Calculated properties

Q: What does GGA-PBEsol give for a (001)-oriented film of ThC (thickness ≈ 8 Å, Zr substituted for the outermost Th)?
A: The density of electronic states g(E) within roughly 0.2 eV on either side of the Fermi level is 0.624 states/eV per atom.

Task: estimate the HSE result for the (0001) surface of Ag3ZnIn3 in P63/mmc (6.7 Å film).
Answer: density of electronic states g(E) within roughly 0.2 eV on either side of the Fermi level 0.486 states/eV per atom

Q: What does HSE give for a (0 1 0) slab of Ag3Al5 in Cm (5.8 Å thin film)?
A: The density of electronic states g(E) within roughly 0.2 eV on either side of the Fermi level is 0.280 states/eV per atom.

Q: What does v2-sregTM give for a (1 1 0) slab of AuSn4Sb2 in C2/m (7.9 Å thin film)?
A: The density of electronic states g(E) within roughly 0.2 eV on either side of the Fermi level is 0.339 states/eV per atom.

Task: estimate the GGA-PBEsol result for a (10-10)-oriented film of Ca2RhZn3 (slab thickness of about 9 Å, indexed in the ordered cell, Ca atoms nearest the surface replaced with Sr).
Answer: density of electronic states g(E) within roughly 0.2 eV on either side of the Fermi level 0.563 states/eV per atom

Task: estimate the r2SCAN+SOC result for the (100) surface of NbW2Mo4 in Fmmm (7.9 Å film).
Answer: density of electronic states g(E) within roughly 0.2 eV on either side of the Fermi level 0.847 states/eV per atom

Task: estimate the HSE result for a (1 0 1) slab of Ti3Sb in I4/mcm (7.0 Å thin film).
Answer: density of electronic states g(E) within roughly 0.2 eV on either side of the Fermi level 0.651 states/eV per atom

Task: estimate the r2SCAN+SOC result for Nb2RuTe4 in C2/m.
Answer: density of electronic states g(E) within roughly 0.2 eV on either side of the Fermi level 0.413 states/eV per atom

Task: estimate the GGA-PBEsol result for a (001)-oriented film of CoNi (thickness ≈ 8 Å, indexed as {10-11} in the underlying hexagonal cell, Mn substituted for the outermost Co).
Answer: density of electronic states g(E) within roughly 0.2 eV on either side of the Fermi level 1.335 states/eV per atom, spin polarization near EF -47.64 % and maximum spin magnetic moment on a single atom 3.151 Bohr magnetons

Task: estimate the AM05 result for a (0 1 0) slab of Ba3Ag2Sn2 in C2/m (9.9 Å thin film).
Answer: density of electronic states g(E) within roughly 0.2 eV on either side of the Fermi level 0.561 states/eV per atom

Task: estimate the HSE result for a (0 1 0) slab of AuSn3Sb in P21/c (8.9 Å thin film).
Answer: density of electronic states g(E) within roughly 0.2 eV on either side of the Fermi level 0.336 states/eV per atom

Task: estimate the HSE12 result for Sc4Zn in I4/mmm.
Answer: density of electronic states g(E) within roughly 0.2 eV on either side of the Fermi level 0.703 states/eV per atom